First-principles data

the reaction TiI3* → TiI2* + I* on Si-terminated TiSi(210) (axes b < c < a) by harmonic transition-state theory on r2SCAN+rVV10//rev-vdW-DF2 (remark: the same calculation in rev-vdW-DF2 missed its lab check on barriers) => log10 of the forward rate constant in s⁻¹ at 200 °C 6.4, log10 of the forward rate constant in s⁻¹ at 300 °C 7.4, log10 of the forward rate constant in s⁻¹ at 400 °C 8.2, log10 of the reverse rate constant in s⁻¹ at 300 °C, per site at unit coverages 12.8